Computed values

intermediate in the aqueous cleavage of the Si-B bond of SiH2(OH)-BH3⁻ (a cluster model of boron-doped silicon) by OH⁻ with N(CH3)4⁺, 3 further explicit waters, etchant at 1 mol/L, its parts already together, direct path with no adduct; at this point: with the bond whole
functional: ωB97M-V/SMD//B3LYP-D4
Wiberg bond index (WBI) for the Si-B bond to the departing group: 0.26
IAO charge on the central Si atom: 1.24 e
leaving-boron IAO charge: -0.36 e

first intermediate in the aqueous cleavage of the Si-B bond of SiH2(OH)-BH3⁻ (a cluster model of boron-doped silicon) by F⁻ with NH4⁺, 3 further explicit waters, etchant at 1 mol/L, its parts already together, direct path with no adduct; at this point: with the bond whole
functional: ωB97M-V/SMD//B3LYP-D4
Wiberg bond index (WBI) for the Si-B bond to the departing group: 0.34
IAO charge on the central Si atom: 1.24 e
leaving-boron IAO charge: -0.34 e